Calculated properties

N12 run on Fe₄CoPd₂Ni [#123], neutral Nᵢ defect, 32 atoms per supercell finished: mean density of states in a window of roughly ±0.4 eV centred on E_F = 0.948 states/eV per atom, spin polarization around the Fermi energy = -55.09 %, total spin moment per cell = 52.92 μB, maximum atom-resolved spin moment = 2.721 μB
rev-vdW-DF2 run on HfZrTiTe₆ [#8] finished: enthalpy of formation = -0.80 eV atom⁻¹
DFT (PBEsol) run on Ti₅IrGa₂(1 0 0) slab [#139], t_film = 9.0 Å finished: mean density of states in a window of roughly ±0.2 eV centred on E_F = 1.159 states/eV per atom
BLYP run on Ti3Ir2PdZnIn2 [Amm2] (remark: doubtful: it includes the strain energy of another functional's geometry) finished: enthalpy of formation = -0.48 eV atom⁻¹
optPBE-vdW run on Ti2Se3 [R-3c], (10-11) surface, 7.8 Å film finished: electron affinity χ = 4.81 eV
M05 run on Ba2PdSe [R-3m], neutral Pd-on-Se antisite, 28-atom cell finished: calculated maximum bandgap in the neighbourhood of the Fermi energy = 1.679 eV, calculated ε(lowest unoccupied) − ε(highest occupied) = 1.679 eV
r2SCAN meta-GGA run on ZrNbMn4 [F-43m] finished: lattice constant a = 7.001 Å
HSEsol run on MgCd₃Zn₂S₆, slab cut parallel to the (101̄0) plane, t_film ≈ 12 Å, surface ∥ parent {11-20}_hex finished: electron affinity χ = 3.74 eV
HSE06 hybrid DFT run on Ca2MnI6 [P-31m], sheet, 1 layer finished: calculated bandgap = 4.27 eV
HSEsol run on Ba₂MgBi₂(1 1 0) slab [#36], t_film = 19.2 Å finished: electron affinity χ = 2.15 eV
r2SCAN+SOC run on Pt₂CuIn₄(112̄0) slab [#166], t_film = 6.4 Å finished: work function = 4.38 eV
r2SCAN meta-GGA run on Tl₃OAt [#194], neutral Hᵢ defect, 30 atoms per supercell (remark: doubtful) finished: maximum atom-resolved spin moment = 0.550 μB